Calculated properties

| formula | space group | theory | magnetic moment [μB per atom] |
|---|---|---|---|
| silver tungsten telluride Ag₄WTe₄ | P4̄3m | r2SCAN+rVV10 | 0.2 |
| AuSiNS | Pbca | r2SCAN+rVV10 | 0.0 |